Computed values

compound, space group, functional, result
Cs₂Ag₂Br₅, P4/mmm, r2SCAN+rVV10, EFG tensor eigenvalue V_zz for Ag -3.62 ×10²¹ V/m²; electric field gradient asymmetry η at the silver nucleus 0.00
FeNiRh4Al2, P4/mmm, r2SCAN meta-GGA, EFG tensor eigenvalue V_zz for Fe -0.49 ×10²¹ V/m²; electric field gradient asymmetry η at the iron nucleus 0.00; EFG tensor eigenvalue V_zz for Ni -6.94 ×10²¹ V/m²; electric field gradient asymmetry η at the nickel nucleus 0.00; Ni quadrupolar coupling magnitude 27.2 MHz; highest zero-field quadrupole resonance frequency of the Ni nuclei 13.6 MHz
Ra₂PbSe₃, Immm, r2SCAN+rVV10, EFG tensor eigenvalue V_zz for Ra 5.03 ×10²¹ V/m²; electric field gradient asymmetry η at the radium nucleus 0.95; EFG tensor eigenvalue V_zz for Pb 10.4 ×10²¹ V/m²; electric field gradient asymmetry η at the lead nucleus 0.18
LaCu₃Zn₂, Cmcm, r2SCAN meta-GGA, EFG tensor eigenvalue V_zz for La 6.92 ×10²¹ V/m²; electric field gradient asymmetry η at the lanthanum nucleus 0.22; La quadrupolar coupling magnitude 34.5 MHz; highest zero-field quadrupole resonance frequency of the La nuclei 7.35 MHz; EFG tensor eigenvalue V_zz for Zn 1.82 ×10²¹ V/m²; electric field gradient asymmetry η at the zinc nucleus 0.92
GaBi, Fmmm, r2SCAN+rVV10, EFG tensor eigenvalue V_zz for Ga 1.27 ×10²¹ V/m²; electric field gradient asymmetry η at the gallium nucleus 0.45; Ga quadrupolar coupling magnitude 5.26 MHz; highest zero-field quadrupole resonance frequency of the Ga nuclei 2.72 MHz; EFG tensor eigenvalue V_zz for Bi -9.68 ×10²¹ V/m²; electric field gradient asymmetry η at the bismuth nucleus 0.12
Ba2YAlS5, Cmc21, r2SCAN+rVV10, EFG tensor eigenvalue V_zz for Y 2.03 ×10²¹ V/m²; electric field gradient asymmetry η at the yttrium nucleus 0.06; EFG tensor eigenvalue V_zz for Al -1.82 ×10²¹ V/m²; electric field gradient asymmetry η at the aluminum nucleus 0.52; Al quadrupolar coupling magnitude 6.44 MHz; highest zero-field quadrupole resonance frequency of the Al nuclei 1.84 MHz
K3CaV2O8, C2/m, r2SCAN meta-GGA, EFG tensor eigenvalue V_zz for Ca -1.76 ×10²¹ V/m²; electric field gradient asymmetry η at the calcium nucleus 0.31; Ca quadrupolar coupling magnitude 1.74 MHz; highest zero-field quadrupole resonance frequency of the Ca nuclei 0.369 MHz; EFG tensor eigenvalue V_zz for V 1.26 ×10²¹ V/m²; electric field gradient asymmetry η at the vanadium nucleus 0.13
Y₂AsS, R3̄m, r2SCAN meta-GGA, EFG tensor eigenvalue V_zz for Y 0.53 ×10²¹ V/m²; electric field gradient asymmetry η at the yttrium nucleus 0.00; EFG tensor eigenvalue V_zz for As 1.62 ×10²¹ V/m²; electric field gradient asymmetry η at the arsenic nucleus 0.00; As quadrupolar coupling magnitude 12.2 MHz; highest zero-field quadrupole resonance frequency of the As nuclei 6.09 MHz